First-principles data

[evGW0] wolframite indium orthotantalate, r²SCAN-relaxed geometry: calculated bandgap = 5.96 eV
[B3LYP] scandium orthoaluminate perovskite: calculated bandgap = 6.80 eV
[revPBE] niobium(V) fluoride (C2/m) (remark: it relaxed far from the starting structure): calculated bandgap = 4.95 eV
[RPBE] CsSnI3 (Pnma): calculated bandgap = 1.02 eV
[HSE06 hybrid DFT] rock-salt KBr (Fm-3m), on the r2SCAN+rVV10 structure: calculated bandgap = 5.68 eV; vs expt.: band gap = 7.5 eV
[DD-RSH-CAM with spin-orbit coupling] Tl2SnS3 (C2/m), r2SCAN+rVV10 optimized structure: calculated bandgap = 1.36 eV; vs expt.: band gap = 1.44 eV (monoclinic)
[r²SCAN+rVV10] Co3Al2Si3O12 garnet: calculated bandgap = 2.30 eV
[PBEsol with ACBN0's U's] cubic cadmium thioindate, r²SCAN-relaxed geometry: calculated bandgap = 2.41 eV; vs expt.: band gap = 2.28 eV (spinel, 300 K, indirect, allowed, optical)